DFT results

CsBeF$_3$ in P2$_1$2$_1$2$_1$, (100) slab, film thickness 4.8 Å | PBEsol | ionization potential (IP): 7.37 eV
Ba$_2$SrMg in P4/mmm | SevenNet-0 (machine-learned potential) | atomic volume: 50.6 A^3/atom